Calculated properties

r2SCAN+rVV10 with HSE06 band edges run on monoclinic BaGeS₄Si (P2₁/m, #11), v_S, Wyckoff 4f, x = 0.29, y = 0.5, z = 0.59 (remark: further charges may be stable) finished: no-phonon line energy for hole trapping by the defect in charge state -1 = 2.83 eV, relaxation energy E_rel (hole capture, initial charge -1) = 0.92 eV, avg. phonon energy (h⁺ capture at q = -1) = 27 meV, lower bound on the Huang–Rhys factor S for hole capture in charge state -1 = 33.7, classical hole capture barrier (q = -1) = 0.98 eV, vertical emission energy for radiative hole capture by the -1 state = 1.90 eV